DFT results

crystal	symmetry	system	theory	remark	result
the gas-phase reaction Sn(SiH3)Cl3 → Sn(SiH3)Cl2 + Cl	-	-	a collision-limit estimate on CCSD(T)//PBE0-D3(BJ)	not checked against measurements	upper bound on log10(k∞/s⁻¹) at 200 °C -21.9; upper bound on log10(k∞/s⁻¹) at 300 °C -15.0; upper bound on log10(k∞/s⁻¹) at 400 °C -10.2
amorphous InGaZnO4 cooled from the melt at 270 K/ps	-	Ga atom (neighbours O at 1.82, 1.83 and 1.86 Å; nearest metal Zn at 3.18 Å; 1.84 Å from the defect) at an O vacancy (charge +1; the missing O was bonded to 2 Ga and 1 Zn; nearest metals Ga at 1.8 Å, Ga at 2.0 Å, Zn at 2.5 Å, Zn at 3.1 Å and In at 3.3 Å)	r2SCAN	a learned potential made the glass; this form is never the stable one in HSE06	Ns↑ − Ns↓ in the atom's PAW sphere 0.043 electrons; p-electron spin moment of the atom within its PAW sphere 0.061 electrons; spin-up minus spin-down d occupation in the atom's PAW sphere 0.007 electrons
the gas-phase ion-pair formation e⁻ + Co(CO)(NO)(NCMe) → Co(NO)(NCMe)⁻ + CO⁺ + e⁻	-	NCMe: acetonitrile	PBE0-D3(BJ)//ωB97X-D3(BJ)	not checked against measurements	0 K thermochemical threshold energy 14.38 eV
gas-phase reaction Mo(OtBu)4 → Mo(OtBu)3 + OtBu	-	-	PBE0-D3(BJ)	a ground state's spin is unsure	interatomic distance from molybdenum to the oxygen atom of the leaving ligand in the reactant 1.855 Å; summed Wiberg-Mayer bond order to the departing ligand 0.97; relaxed force constant of the bond that breaks 371 N/m; sum of Bader atomic charges over the leaving ligand in the reactant -0.53 e; electronic bond dissociation energy without fragment relaxation 436 kJ/mol
amorphous HfO2 surface with an OH density of 6.7 nm⁻²	-	reaction O-H* + HfCl4 → O-HfCl3* + HCl at a full inhibitor layer of 3-hexyne (bound by hexyne + H* → C6H11*; 2.5 per nm²), less one molecule per cell,, surface cell area 1.19 nm², p = 10 Pa	transition-state theory on HSE06-D3(BJ)//r2SCAN+rVV10	not checked against measurements; one patch of a glass that a learned potential made; with estimated vibrations	activation energy for reaction out of the adsorbed state from the Arrhenius equation at 250 °C 0.47 eV; log k (base 10, k in s⁻¹) for the surface reaction from the adsorbed state at 250 °C 8.6; common logarithm of the rate coefficient for the reverse process (per second) at 250 °C 6.9; Ea,des of the gaseous product at 250 °C (Arrhenius) 0.47 eV; log10 of the desorption rate constant of the gaseous product in s⁻¹ at 250 °C 9.7; log10 of the fraction of impinging molecules that react at 250 °C 0.0
amorphous In-Ga-Zn oxide (In:Ga:Zn = 1:1:4)	-	Zn atom (bonded to 4 O at 1.90 to 2.09 Å), defect-free, quenched sample 1	r2SCAN with semicore states	such values missed their lab check; a learned potential made the glass; the sign means little, as η is near 1	C_Q (e²qQ/h) of ⁶⁷Zn -22.3 MHz
dissociative electron capture by gaseous CHFBr2 to give CHFBr⁻ and atomic bromine	-	-	ωB97M-V//ωB97X-D3(BJ)	not checked against measurements	0 K thermochemical threshold energy 1.33 eV
MoO(OH)Br2* fragmentation step giving MoOBr2* + OH* on an Mo(111) slab	-	-	r2SCAN+rVV10//rev-vdW-DF2	this method puts whole depositions too far uphill	energy change of the surface reaction, each species adsorbed on its own -0.24 eV
Lu-doped wurtzite AlN with Lu on 25% of cation sites	-	zero stress, one Al36Lu12N48 SQS supercell, best unconstrained minimum-energy path found for switching 48 f.u.	r2SCAN+rVV10	-	transition-state cell volume normalised by the number of cation sites 23.79 Å³; transition-state c/a ratio 1.573; calculated E_gap (at the transition state) 3.44 eV
amorphous In-Ga-Zn oxide (In:Ga:Zn = 2:1:1)	-	In atom (with a share of the trapped electrons; neighbours O at 2.23, 2.23, 2.23 and 2.25 Å; nearest metal Zn at 2.68 Å; 2.15 Å from the defect) at an O vacancy holding one H (charge -1; as H on metal; the missing O was bonded to 2 In and 2 Zn; nearest metals Zn at 1.5 Å, In at 2.1 Å, In at 2.2 Å, Zn at 2.4 Å and In at 3.4 Å)	LAK ΔSCF on r2SCAN geometries	not checked against measurements; a learned potential made the glass; it may ionize in a larger cell; metals trap two of the electrons, and in HSE06 such forms are almost never as stable as charge +1; without the cell's charged background, about 0.2 eV higher per unit of positive charge	indium 3d core-level binding energy minus its mean value in the film without defects -0.51 eV
clean tungsten (110) surface	-	reaction HfCp(NMe2)3 → Hf(C5H5)(NMe2)2* + NMe2* (HfCp(NMe2)3 = (cyclopentadienyl)tris(dimethylamido)hafnium) at a full inhibitor layer of ethanethiol (bound by EtSH → C2H5S* + ½ H2; 6.1 per nm²), less one molecule per cell,, slab cell with a surface area of 1.48 nm²	r2SCAN+rVV10	not checked against measurements; from a constrained structure, not a true saddle; the inhibitors move aside, over an unknown barrier	TS energy relative to separated reactants 2.81 eV; surface reaction barrier starting from the adsorbed state 3.42 eV; change in transition-state energy on inhibition, inhibited minus uninhibited, most favourable site on each surface 5.78 eV
Ru	P6_3/mmc, #194	freestanding (10-10) thin film (t = 0.7 nm), atomic layers: 6, termination: Ru on both faces, cut 0.78 Å above the adjacent layer, top-face adsorbate: ordered O, 8.7 at./nm²	r2SCAN	magnetic here, unlike the bulk, perhaps spuriously	relaxed interlayer spacing d_1,2 (layers numbered from the top) 0.722 Å; relaxed interlayer spacing d_2,3 (layers numbered from the top) 1.621 Å; relaxed interlayer spacing d_3,4 (layers numbered from the top) 0.711 Å
Zr-for-W substitution in a freestanding 2H-phase WS2 monolayer	-	-	HSE06	not checked against measurements	neutral defect formation energy referenced to hcp Zr and bcc W -0.39 eV
zinc-blende Si0.5Ge0.5	-	native Si interstitial, an ordered alloy, charge +1, spin 1/2, about C1 symmetry, nucleus: Si with 4 Ge at 2.39 to 2.41 Å, 3.29 Å from the atom with the most spin	DD-PBE0 on HSE06 geometries	this charge is never the stable one; sensitive to the k-mesh; the isotropic part lacks core polarization	²⁹Si a_iso -18.9 MHz; anisotropic ²⁹Si hyperfine constant b (A∥ = a + 2b) 0.23 MHz
the reaction Ni(cyclo[CCHCHCHCH])(NO)* → Ni(NO)* + cyclo[CCHCHCHCH]* on Si-terminated NiSi2(111)	-	-	rev-vdW-DF2	this method missed its lab check	reaction barrier measured from the adsorbed reactant 1.46 eV
porous organosilicate glass (SiCOH) with a CH3:Si ratio of 2:3 (Si27C18O45H54 model)	-	reaction Si-O + H2O → Si-OH + H-O of one molecule with one Si-O bond, attack on Si bonded to 3 O and 1 C, cleaving one typical 1.63 Å bond to O that bridges 2 Si at 133°	PBE0-D3(BJ) on r2SCAN+rVV10 geometries	not checked against measurements; the glass is a bond-switching model	ΔE(free molecule + empty glass → pre-reaction complex) -0.29 eV